| compound | symmetry | functional | average Bader charge of Sr [e] | average Bader charge of Ta [e] | average Bader charge of O [e] |
|---|---|---|---|---|---|
| cubic perovskite SrTaO3 | Pm-3m | r²SCAN | 1.62 | 2.60 | -1.41 |